Q: What does r2SCAN+rVV10 give for the Cu(001)–Si-ended W5Si3-structured W$_5$Si$_3$(110) interface?
A: The W$_{sep}$ is 3.15 J/m2, the metal–substrate work of adhesion W$_a$ (not exceeding 2σ_metal) is 3.15 J/m2, the Young's contact angle is 56 deg and the equilibrium interfacial distance d$_0$ is 1.39 Å.

Q: What does r2SCAN+rVV10 give for Fm-3m Li2Te(110) on Fm-3m CrN(100)?
A: The W$_{sep}$ is 0.58 J/m2, the shortest nearest-neighbor distance across the interface is 2.09 Å and the potential step due to the interface dipole is 0.00 eV.